Computed values

At the the RPA on the spins' coupling (on r2SCAN+U's orbitals) level, the copper cadmium fluoride CuCdF4 (space group P2_1/c, No. 14) (remark: too small to rank the orders) shows a lead of parallel spins by the RPA of 0.0 meV per magnetic atom.

According to the RPA on the spins' coupling (on r2SCAN+U's orbitals), NdCrTeO6 (space group P-31c) (remark: too small to rank the orders) has a lead of parallel spins by the RPA of -4 meV per magnetic atom.

According to the RPA on the spins' coupling (on r2SCAN+U's orbitals), rubidium manganate (Rb2MnO4) (space group Pnma, No. 62) (remark: too small to rank the orders) has a lead of parallel spins by the RPA of -2 meV per magnetic atom.

According to the RPA on the spins' coupling (on r2SCAN+U's orbitals), orthorhombic thulium orthoferrite has a lead of parallel spins by the RPA of -175 meV per magnetic atom and a coupling across one anion by the RPA of -29.1 meV.

According to the RPA on the spins' coupling (on r2SCAN+U's orbitals), Li4Fe3Cr3Sb2O16 (space group Cm) has a lead of parallel spins by the RPA of -33 meV per magnetic atom.

According to the RPA on the spins' coupling (on r2SCAN+U's orbitals), Ba3Fe2O6 (space group I4/mmm) has a lead of parallel spins by the RPA of -154 meV per magnetic atom.

According to the RPA on the spins' coupling (on r2SCAN+U's orbitals), brucite-type ferrous hydroxide (remark: too small to rank the orders) has a lead of parallel spins by the RPA of 0.0 meV per magnetic atom.

According to the RPA on the spins' coupling (on r2SCAN+U's orbitals), the calcium vanadium oxide CaVO2 (space group R-3m, No. 166) has a lead of parallel spins by the RPA of -114 meV per magnetic atom.